Simulation summary

gaseous Mo(OMe)4, name: tetramethoxomolybdenum by binary-encounter-Bethe (BEB) theory on Hartree-Fock orbitals with an ωB97M-V threshold (remark: not checked against measurements; its ionization threshold is unsure; Hartree-Fock's electronic state may differ from DFT's; a ground state's spin is unsure) => total cross section for ionization by electron impact at 50 eV 19.7 Å², total cross section for ionization by electron impact at 70 eV 21.6 Å², total cross section for ionization by electron impact at 100 eV 21.7 Å², total cross section for ionization by electron impact at 200 eV 18.0 Å², total cross section for ionization by electron impact at 500 eV 11.0 Å², total cross section for ionization by electron impact at 1000 eV 6.74 Å²
gaseous HfCl2Br, name: bromodichlorohafnium by binary-encounter-Bethe (BEB) theory on Hartree-Fock orbitals with an ωB97M-V threshold (remark: not checked against measurements; Hartree-Fock's electronic state may differ from DFT's) => total cross section for ionization by electron impact at 50 eV 13.4 Å², total cross section for ionization by electron impact at 70 eV 13.8 Å², total cross section for ionization by electron impact at 100 eV 13.2 Å², total cross section for ionization by electron impact at 200 eV 10.1 Å², total cross section for ionization by electron impact at 500 eV 5.79 Å², total cross section for ionization by electron impact at 1000 eV 3.47 Å²
gaseous MoCl2(PMe3), name: dichloro(trimethylphosphine)molybdenum by binary-encounter-Bethe (BEB) theory on Hartree-Fock orbitals with an ωB97M-V threshold (remark: not checked against measurements; Hartree-Fock's electronic state may differ from DFT's) => total cross section for ionization by electron impact at 50 eV 22.3 Å², total cross section for ionization by electron impact at 70 eV 23.3 Å², total cross section for ionization by electron impact at 100 eV 22.4 Å², total cross section for ionization by electron impact at 200 eV 17.5 Å², total cross section for ionization by electron impact at 500 eV 10.1 Å², total cross section for ionization by electron impact at 1000 eV 6.10 Å²
gaseous Mo(NtBu)Me2, name: (tert-butylimido)dimethylmolybdenum by binary-encounter-Bethe (BEB) theory on Hartree-Fock orbitals with an ωB97M-V threshold (remark: not checked against measurements; Hartree-Fock's electronic state may differ from DFT's) => total cross section for ionization by electron impact at 50 eV 21.8 Å², total cross section for ionization by electron impact at 70 eV 23.2 Å², total cross section for ionization by electron impact at 100 eV 22.6 Å², total cross section for ionization by electron impact at 200 eV 18.0 Å², total cross section for ionization by electron impact at 500 eV 10.6 Å², total cross section for ionization by electron impact at 1000 eV 6.40 Å²
gaseous InH(NH3), name: amminehydridoindium by binary-encounter-Bethe (BEB) theory on Hartree-Fock orbitals with an ωB97M-V threshold (remark: not checked against measurements) => total cross section for ionization by electron impact at 50 eV 8.29 Å², total cross section for ionization by electron impact at 70 eV 8.46 Å², total cross section for ionization by electron impact at 100 eV 8.06 Å², total cross section for ionization by electron impact at 200 eV 6.39 Å², total cross section for ionization by electron impact at 500 eV 3.84 Å², total cross section for ionization by electron impact at 1000 eV 2.37 Å²
gaseous Si(SiMe3)F2, name: difluoro(trimethylsilyl)silicon by binary-encounter-Bethe (BEB) theory on Hartree-Fock orbitals with an ωB97M-V threshold (remark: not checked against measurements) => total cross section for ionization by electron impact at 50 eV 14.7 Å², total cross section for ionization by electron impact at 70 eV 15.8 Å², total cross section for ionization by electron impact at 100 eV 15.6 Å², total cross section for ionization by electron impact at 200 eV 12.6 Å², total cross section for ionization by electron impact at 500 eV 7.50 Å², total cross section for ionization by electron impact at 1000 eV 4.58 Å²
gaseous WI, name: tungsten monoiodide by binary-encounter-Bethe (BEB) theory on Hartree-Fock orbitals with an ωB97M-V threshold (remark: not checked against measurements; its ionization threshold is unsure; Hartree-Fock's electronic state may differ from DFT's) => total cross section for ionization by electron impact at 50 eV 12.0 Å², total cross section for ionization by electron impact at 70 eV 11.8 Å², total cross section for ionization by electron impact at 100 eV 10.8 Å², total cross section for ionization by electron impact at 200 eV 7.96 Å², total cross section for ionization by electron impact at 500 eV 4.44 Å², total cross section for ionization by electron impact at 1000 eV 2.64 Å²
gaseous Ge(NMe2), name: (dimethylamido)germanium by binary-encounter-Bethe (BEB) theory on Hartree-Fock orbitals with an ωB97M-V threshold (remark: not checked against measurements) => total cross section for ionization by electron impact at 50 eV 11.5 Å², total cross section for ionization by electron impact at 70 eV 11.7 Å², total cross section for ionization by electron impact at 100 eV 11.1 Å², total cross section for ionization by electron impact at 200 eV 8.53 Å², total cross section for ionization by electron impact at 500 eV 4.88 Å², total cross section for ionization by electron impact at 1000 eV 2.93 Å²
gaseous Ru(Me-amd)2, name: bis(N,N'-dimethylacetamidinato)ruthenium by binary-encounter-Bethe (BEB) theory on Hartree-Fock orbitals with an ωB97M-V threshold (remark: not checked against measurements; Hartree-Fock's electronic state may differ from DFT's) => total cross section for ionization by electron impact at 50 eV 32.1 Å², total cross section for ionization by electron impact at 70 eV 34.2 Å², total cross section for ionization by electron impact at 100 eV 33.6 Å², total cross section for ionization by electron impact at 200 eV 27.1 Å², total cross section for ionization by electron impact at 500 eV 16.1 Å², total cross section for ionization by electron impact at 1000 eV 9.79 Å²
gaseous NiCp2, name: bis(cyclopentadienyl)nickel by binary-encounter-Bethe (BEB) theory on Hartree-Fock orbitals with an ωB97M-V threshold (remark: not checked against measurements; its ionization threshold is unsure; Hartree-Fock's electronic state may differ from DFT's) => total cross section for ionization by electron impact at 50 eV 22.6 Å², total cross section for ionization by electron impact at 70 eV 24.1 Å², total cross section for ionization by electron impact at 100 eV 23.6 Å², total cross section for ionization by electron impact at 200 eV 19.2 Å², total cross section for ionization by electron impact at 500 eV 11.6 Å², total cross section for ionization by electron impact at 1000 eV 7.13 Å²
gaseous Ni(CO)2(PH3), name: dicarbonyl(phosphine)nickel by binary-encounter-Bethe (BEB) theory on Hartree-Fock orbitals with an ωB97M-V threshold (remark: not checked against measurements; its ionization threshold is unsure; Hartree-Fock's electronic state may differ from DFT's) => total cross section for ionization by electron impact at 50 eV 10.8 Å², total cross section for ionization by electron impact at 70 eV 12.1 Å², total cross section for ionization by electron impact at 100 eV 12.4 Å², total cross section for ionization by electron impact at 200 eV 11.0 Å², total cross section for ionization by electron impact at 500 eV 7.15 Å², total cross section for ionization by electron impact at 1000 eV 4.55 Å²
gaseous Te(tBu)2, name: bis(tert-butyl)tellurium by binary-encounter-Bethe (BEB) theory on Hartree-Fock orbitals with an ωB97M-V threshold (remark: not checked against measurements) => total cross section for ionization by electron impact at 50 eV 25.6 Å², total cross section for ionization by electron impact at 70 eV 26.7 Å², total cross section for ionization by electron impact at 100 eV 25.5 Å², total cross section for ionization by electron impact at 200 eV 19.7 Å², total cross section for ionization by electron impact at 500 eV 11.4 Å², total cross section for ionization by electron impact at 1000 eV 6.83 Å²
gaseous HfCl(NMe2), name: chloro(dimethylamido)hafnium by binary-encounter-Bethe (BEB) theory on Hartree-Fock orbitals with an ωB97M-V threshold (remark: not checked against measurements; Hartree-Fock's electronic state may differ from DFT's; the spin-orbit correction may lower a closed shell slightly too much) => total cross section for ionization by electron impact at 50 eV 15.3 Å², total cross section for ionization by electron impact at 70 eV 15.8 Å², total cross section for ionization by electron impact at 100 eV 15.1 Å², total cross section for ionization by electron impact at 200 eV 11.7 Å², total cross section for ionization by electron impact at 500 eV 6.78 Å², total cross section for ionization by electron impact at 1000 eV 4.09 Å²
gaseous TiCp2Cl, name: chlorobis(cyclopentadienyl)titanium by binary-encounter-Bethe (BEB) theory on Hartree-Fock orbitals with an ωB97M-V threshold (remark: not checked against measurements; Hartree-Fock's electronic state may differ from DFT's) => total cross section for ionization by electron impact at 50 eV 26.6 Å², total cross section for ionization by electron impact at 70 eV 28.0 Å², total cross section for ionization by electron impact at 100 eV 27.2 Å², total cross section for ionization by electron impact at 200 eV 21.5 Å², total cross section for ionization by electron impact at 500 eV 12.6 Å², total cross section for ionization by electron impact at 1000 eV 7.65 Å²
gaseous BiMe2, name: dimethylbismuth by binary-encounter-Bethe (BEB) theory on Hartree-Fock orbitals with an ωB97M-V threshold (remark: not checked against measurements) => total cross section for ionization by electron impact at 50 eV 11.3 Å², total cross section for ionization by electron impact at 70 eV 11.3 Å², total cross section for ionization by electron impact at 100 eV 10.5 Å², total cross section for ionization by electron impact at 200 eV 7.86 Å², total cross section for ionization by electron impact at 500 eV 4.40 Å², total cross section for ionization by electron impact at 1000 eV 2.61 Å²
gaseous Ru(CO)4(thf), name: tetracarbonyl(tetrahydrofuran)ruthenium by binary-encounter-Bethe (BEB) theory on Hartree-Fock orbitals with an ωB97M-V threshold (remark: not checked against measurements; Hartree-Fock's electronic state may differ from DFT's) => total cross section for ionization by electron impact at 50 eV 23.0 Å², total cross section for ionization by electron impact at 70 eV 25.5 Å², total cross section for ionization by electron impact at 100 eV 25.8 Å², total cross section for ionization by electron impact at 200 eV 21.8 Å², total cross section for ionization by electron impact at 500 eV 13.4 Å², total cross section for ionization by electron impact at 1000 eV 8.29 Å²
gaseous Rh(N2), name: (dinitrogen)rhodium by binary-encounter-Bethe (BEB) theory on Hartree-Fock orbitals with an ωB97M-V threshold (remark: not checked against measurements; Hartree-Fock's electronic state may differ from DFT's) => total cross section for ionization by electron impact at 50 eV 7.62 Å², total cross section for ionization by electron impact at 70 eV 8.07 Å², total cross section for ionization by electron impact at 100 eV 8.00 Å², total cross section for ionization by electron impact at 200 eV 6.66 Å², total cross section for ionization by electron impact at 500 eV 4.10 Å², total cross section for ionization by electron impact at 1000 eV 2.54 Å²
gaseous Cr(CO)5, name: pentacarbonylchromium by binary-encounter-Bethe (BEB) theory on Hartree-Fock orbitals with an ωB97M-V threshold (remark: not checked against measurements; its ionization threshold is unsure; Hartree-Fock's electronic state may differ from DFT's) => total cross section for ionization by electron impact at 50 eV 13.4 Å², total cross section for ionization by electron impact at 70 eV 15.3 Å², total cross section for ionization by electron impact at 100 eV 16.0 Å², total cross section for ionization by electron impact at 200 eV 14.1 Å², total cross section for ionization by electron impact at 500 eV 9.01 Å², total cross section for ionization by electron impact at 1000 eV 5.66 Å²
gaseous Mo(PhEt)(CO)3, name: tricarbonyl(ethylbenzene)molybdenum by binary-encounter-Bethe (BEB) theory on Hartree-Fock orbitals with an ωB97M-V threshold (remark: not checked against measurements; Hartree-Fock's electronic state may differ from DFT's) => total cross section for ionization by electron impact at 50 eV 28.0 Å², total cross section for ionization by electron impact at 70 eV 30.2 Å², total cross section for ionization by electron impact at 100 eV 30.0 Å², total cross section for ionization by electron impact at 200 eV 24.4 Å², total cross section for ionization by electron impact at 500 eV 14.6 Å², total cross section for ionization by electron impact at 1000 eV 8.96 Å²
gaseous BH(AsH3), name: (arsine)hydridoboron by binary-encounter-Bethe (BEB) theory on Hartree-Fock orbitals with an ωB97M-V threshold (remark: not checked against measurements; a ground state's spin is unsure; a species has a lower, rearranged form) => total cross section for ionization by electron impact at 50 eV 7.93 Å², total cross section for ionization by electron impact at 70 eV 7.88 Å², total cross section for ionization by electron impact at 100 eV 7.26 Å², total cross section for ionization by electron impact at 200 eV 5.32 Å², total cross section for ionization by electron impact at 500 eV 2.94 Å², total cross section for ionization by electron impact at 1000 eV 1.74 Å²
gaseous Ta(NH2)2, name: diamidotantalum by binary-encounter-Bethe (BEB) theory on Hartree-Fock orbitals with an ωB97M-V threshold (remark: not checked against measurements; Hartree-Fock's electronic state may differ from DFT's) => total cross section for ionization by electron impact at 50 eV 10.7 Å², total cross section for ionization by electron impact at 70 eV 11.0 Å², total cross section for ionization by electron impact at 100 eV 10.5 Å², total cross section for ionization by electron impact at 200 eV 8.20 Å², total cross section for ionization by electron impact at 500 eV 4.78 Å², total cross section for ionization by electron impact at 1000 eV 2.89 Å²
gaseous OsMe, name: methylosmium by binary-encounter-Bethe (BEB) theory on Hartree-Fock orbitals with an ωB97M-V threshold (remark: not checked against measurements; Hartree-Fock's electronic state may differ from DFT's) => total cross section for ionization by electron impact at 50 eV 9.23 Å², total cross section for ionization by electron impact at 70 eV 9.42 Å², total cross section for ionization by electron impact at 100 eV 8.99 Å², total cross section for ionization by electron impact at 200 eV 7.02 Å², total cross section for ionization by electron impact at 500 eV 4.10 Å², total cross section for ionization by electron impact at 1000 eV 2.48 Å²
gaseous IrCp(CO)(N2), name: carbonyl(cyclopentadienyl)(dinitrogen)iridium by binary-encounter-Bethe (BEB) theory on Hartree-Fock orbitals with an ωB97M-V threshold (remark: not checked against measurements; Hartree-Fock's electronic state may differ from DFT's) => total cross section for ionization by electron impact at 50 eV 19.8 Å², total cross section for ionization by electron impact at 70 eV 21.3 Å², total cross section for ionization by electron impact at 100 eV 21.1 Å², total cross section for ionization by electron impact at 200 eV 17.2 Å², total cross section for ionization by electron impact at 500 eV 10.4 Å², total cross section for ionization by electron impact at 1000 eV 6.35 Å²
gaseous Y(MeCp)3, name: tris(methylcyclopentadienyl)yttrium by binary-encounter-Bethe (BEB) theory on Hartree-Fock orbitals with an ωB97M-V threshold (remark: not checked against measurements; Hartree-Fock's electronic state may differ from DFT's) => total cross section for ionization by electron impact at 50 eV 42.2 Å², total cross section for ionization by electron impact at 70 eV 44.4 Å², total cross section for ionization by electron impact at 100 eV 43.1 Å², total cross section for ionization by electron impact at 200 eV 34.0 Å², total cross section for ionization by electron impact at 500 eV 19.8 Å², total cross section for ionization by electron impact at 1000 eV 12.0 Å²